Simulation summary

Formula & Space group & Method & Result \\
\hline
CeIr2Si & I41/amd & DFT (r2SCAN) & absolute value of the spin moment μS at the Ce site (SOC included) 0.66 μB \\
KPu2S3 & P6_3/mmc & r²SCAN+rVV10 & absolute value of the spin moment μS at the Pu site (SOC included) 4.72 μB; total ms (with SOC) 10.67 μB per formula unit \\
Cl6LiNpRb2 & C2/m & r²SCAN+U & absolute value of the spin moment μS at the Np site (SOC included) 3.56 μB; total ms (with SOC) 3.88 μB per formula unit \\
Fe2Pd9Sb & P4/mmm & DFT (r2SCAN) & absolute value of the spin moment μS at the Fe site (SOC included) 3.61 μB \\
Fe5MnPt6 & Cmmm & DFT (r2SCAN) & absolute value of the spin moment μS at the Mn site (SOC included) 3.95 μB; absolute value of the spin moment μS at the Fe site (SOC included) 3.29 μB \\
Bi3CuO6 & Cmc2_1 & DFT (r2SCAN) & absolute value of the spin moment μS at the Cu site (SOC included) 0.16 μB; total ms (with SOC) 0.27 μB per formula unit \\
Au2CuFeO6 & C2/c & r²SCAN+U & absolute value of the spin moment μS at the Cu site (SOC included) 0.82 μB; absolute value of the spin moment μS at the Fe site (SOC included) 3.85 μB \\
KLiPuS3 & Cmcm & DFT (r2SCAN) & absolute value of the spin moment μS at the Pu site (SOC included) 3.83 μB; total ms (with SOC) 3.85 μB per formula unit \\
Fe4IrNi7 & P-1 & DFT (r2SCAN) & absolute value of the spin moment μS at the Fe site (SOC included) 3.04 μB; absolute value of the spin moment μS at the Ni site (SOC included) 0.78 μB; absolute value of the spin moment μS at the Ir site (SOC included) 0.58 μB; total ms (with SOC) 17.31 μB per formula unit \\
O6RuTe2 & P2_1/c & DFT (r2SCAN) & absolute value of the spin moment μS at the Ru site (SOC included) 1.12 μB \\
Au5EuGa & I-4m2 & DFT (r2SCAN) & absolute value of the spin moment μS at the Eu site (SOC included) 6.71 μB; total ms (with SOC) 6.93 μB per formula unit \\
YbPu(BO3)2 & R-3 & r²SCAN+U & absolute value of the spin moment μS at the Yb site (SOC included) 0.57 μB; absolute value of the spin moment μS at the Pu site (SOC included) 4.09 μB; total ms (with SOC) 3.99 μB per formula unit \\
Ba2CrInTe5 & Cmc2_1 & r²SCAN+rVV10 & absolute value of the spin moment μS at the Cr site (SOC included) 3.33 μB \\
CrIrO6Sn & P4_2nm & r²SCAN+U & absolute value of the spin moment μS at the Cr site (SOC included) 2.31 μB; absolute value of the spin moment μS at the Ir site (SOC included) 0.67 μB; total ms (with SOC) 1.16 μB per formula unit \\
LaAl3AmO7 & P21 & DFT (r2SCAN) & absolute value of the spin moment μS at the Am site (SOC included) 6.04 μB; total ms (with SOC) 6.84 μB per formula unit \\
Al2Ir2NiTi2V & P-4m2 & DFT (r2SCAN) & absolute value of the spin moment μS at the V site (SOC included) 2.08 μB; absolute value of the spin moment μS at the Ni site (SOC included) 0.74 μB \\
Fe5Ir6Ni & Cmmm & DFT (r2SCAN) & absolute value of the spin moment μS at the Fe site (SOC included) 3.32 μB; absolute value of the spin moment μS at the Ni site (SOC included) 0.98 μB \\
Cl8Co2PbRb & R-3 & r²SCAN+U+rVV10 & absolute value of the spin moment μS at the Co site (SOC included) 2.59 μB; total ms (with SOC) 6.58 μB per formula unit \\
Sr3Ir4Zn2 & C2/m & DFT (r2SCAN) & absolute value of the spin moment μS at the Ir site (SOC included) 0.22 μB; total ms (with SOC) 0.84 μB per formula unit \\
WCr4Ir & F-43m & DFT (r2SCAN) & absolute value of the spin moment μS at the Cr site (SOC included) 0.31 μB \\
AgO6PtSr2 & P2_1/c & DFT (r2SCAN) & absolute value of the spin moment μS at the Ag site (SOC included) 0.51 μB; absolute value of the spin moment μS at the Pt site (SOC included) 0.47 μB; absolute value of the spin moment μS at the O site (SOC included) 0.25 μB; total ms (with SOC) 2.75 μB per formula unit \\
PbRuF6 & P-1 & DFT (r2SCAN) & absolute value of the spin moment μS at the Ru site (SOC included) 1.17 μB; total ms (with SOC) 1.99 μB per formula unit \\
EuH2I2O2Sr & Cm & DFT (r2SCAN) & absolute value of the spin moment μS at the Eu site (SOC included) 6.71 μB; total ms (with SOC) 6.98 μB per formula unit \\
K2Li2NpO4 & C2/m & DFT (r2SCAN) & absolute value of the spin moment μS at the Np site (SOC included) 2.42 μB \\